{"compound": "GeC", "space_group": "Cm", "method": "PBEsol", "min. Ge–1NN distance [angstrom]": 1.933, "d_max from Ge to its first coordination shell [angstrom]": 2.554}
{"compound": "Ge4SSe2Te", "space_group": "Pm", "method": "rev-vdW-DF2", "min. Ge–1NN distance [angstrom]": 2.412, "d_max from Ge to its first coordination shell [angstrom]": 2.618}
{"compound": "monoclinic Pb2ZrGeN4", "space_group": "Cm", "method": "PBEsol", "min. Ge–1NN distance [angstrom]": 1.838, "d_max from Ge to its first coordination shell [angstrom]": 1.883}
{"compound": "Pt3PdGe2Si2", "space_group": "Pm", "method": "PBEsol", "min. Ge–1NN distance [angstrom]": 2.486, "d_max from Ge to its first coordination shell [angstrom]": 2.943}